According to DFT-r2SCAN, La substituting for Hf at the (-111) twin boundary in monoclinic HfO2 (substituting on the most open Hf site, charge -1, one solute atom per 1.32 nm²) (remark: not checked against measurements; no finite-size charge correction; the two grains differ in potential) has a segregation energy from a substitutional site in bulk HfO2 (negative if bound) of -0.67 eV.